* YMnRh2 (Fm-3m, cubic): r2SCAN 450 nm reflectance 46 %, 550 nm reflectance 51 %, 633 nm reflectance 57 %, 650 nm reflectance 58 %